Al (Fm-3m), H at a vacancy trap site, vacancies in thermal equilibrium, H2 partial pressure of 1 bar, neglecting compound formation
functional: RPBE on rescaled r2SCAN geometries
remark: not checked against measurements
log10 of the solubility in H atoms per host atom (100 °C): -17.3
log10 of the solubility in H atoms per host atom (400 °C): -10.7
log10 of the solubility in H atoms per host atom (800 °C): -7.6